Compound & Symmetry & Method & Remark & Top optical phonon [cm-1] \\
\hline
orthorhombic Pb$_2$ZrHfO$_6$ & #38 & SevenNet-l3i5 (machine-learned potential) & without LO-TO splitting & 691 \\